## BaSb2O(BO3)2 (Cmcm)
r²SCAN results
mass per unit volume: 4.09 g/cm3
energy relative to competing phases: 44 meV per atom
cohesive energy (E_coh): 5.52 eV atom⁻¹

## Pd4Au5 (I4/mmm)
Ziman's formula (on r2SCAN's electron-phonon coupling, with PBEsol's spin-orbit correction) results
temperature coefficient of the phonon-limited resistivity at room temperature (r2SCAN, with any spin-orbit correction): 0.349 % per K

## Sb₂TeI (R3̄m)
HSE results
calculated band gap E_g: 0.50 eV

## Sc₃TlB (Pm3̄m)
r²SCAN results
calculated band gap E_g: 0.00 eV

## CaAg₆Ge₂ (P3̄m1)
r2SCAN+rVV10 results
unscreened plasma frequency along a: 5.48 eV
ω_p,b: 5.48 eV
ω_p (E ∥ c): 2.17 eV
largest principal plasma frequency: 5.48 eV

## Y₅HgTe₄(001) surface (I4/m)
r2SCAN+rVV10 results
γ_surf: 0.70 J m⁻²

## Cs₂P₃ (Fmmm)
HSEsol, of the electrons alone, at long wavelengths results
birefringence: 0.218
RI: 2.120

## Zn3GaAlO6 (R3m)
r²SCAN results
lattice thermal conductivity along the a axis at room temperature from the Boltzmann transport equation with r2SCAN: 15.93 W/mK
κ_L along b at room temperature (r2SCAN, phonon BTE): 15.93 W/mK
lattice contribution to the c-axis thermal conductivity at room temperature from Boltzmann transport theory at the r2SCAN level: 10.21 W/mK
phonon mean free path at 50% cumulative lattice thermal conductivity at room temperature (BTE, r2SCAN): 37.4 nm
r2SCAN-BTE orientationally averaged lattice thermal conductivity at room temperature in the isotopically pure limit: 14.49 W/mK
proportion of heat-carrying phonon scattering due to four-phonon interactions in an r2SCAN BTE calculation at room temperature: 6.0 %